Q: What does r2SCAN give for In5P2As2Sb in Imm2, orthorhombic?
A: The cell volume per atom is 28.6 Å3/atom.